According to PBEsol, Cs₂CaMg₂S₄ in C2/m, monoclinic (remark: doubtful) has a hole mass (harmonic mean over directions) of 1.277 m_e.

At the AM05 level, Ca₄AsBiO in I4mm, tetragonal shows a hole mass (harmonic mean over directions) of 0.255 m_e.

At the LDA level, Pb₇S₂Se₃Te₂ in R3m, rhombohedral shows a hole mass (harmonic mean over directions) of 0.876 m_e.

At the mBJ level, SrCdWMoO₈ in I-4, tetragonal (remark: doubtful) shows a hole mass (harmonic mean over directions) of 2.961 m_e.

According to M11-L, HgZn3Se3Te in R3m has a hole mass (harmonic mean over directions) of 0.342 m_e.

At the r2SCAN level, SrCaZrPbO₆ in R3, rhombohedral (remark: doubtful) shows a hole mass (harmonic mean over directions) of 1.974 m_e and an energy of mixing from Ca2ZrPbO6 and Sr2ZrPbO6 in the R3 structure of 10.80 meV/atom.

According to LDA, Ga4AlAs2N3 in P1 (remark: doubtful) has a hole mass (harmonic mean over directions) of 0.264 m_e.

At the PBEsol level, Ca2WSeO8 in I-4 (remark: doubtful) shows a hole mass (harmonic mean over directions) of 4.149 m_e.

According to GAM, LiIrS₂ in P-3m1, trigonal has a hole mass (harmonic mean over directions) of 0.898 m_e, a shear modulus (Hill average) of 38.28 GPa, a Young's modulus (Hill average) of 97.30 GPa, an elastic constant C11 of 188.8 GPa and an elastic constant C12 of 52.52 GPa.

According to LDA, Al₃As₂P in P3m1, trigonal has a hole mass (harmonic mean over directions) of 0.278 m_e.

According to PBEsol, MgCdZn4Te6 in P3m1 has a hole mass (harmonic mean over directions) of 0.283 m_e, a shear modulus (Hill average) of 18.42 GPa, a Young's modulus (Hill average) of 48.64 GPa, an elastic constant C11 of 70.72 GPa and an elastic constant C12 of 33.85 GPa.

According to LDA, ZnSeSC₂O₆F₆ in R3, rhombohedral has a hole mass (harmonic mean over directions) of 2.666 m_e.